Crystal, Case, Method, Shortest bond from adsorbate C to surface Ni [Å]
aminobenzene on an otherwise adsorbate-free Ni(100) facet, "molecular adsorption, coverage 1.04 nm⁻²", rev-vdW-DF2, 1.98